Calculated properties

* Ga2InN3 (P3m1, No. 156): PET-OMat-S (machine-learned potential) (remark: without LO-TO splitting) highest Γ-point phonon frequency 666 cm^-1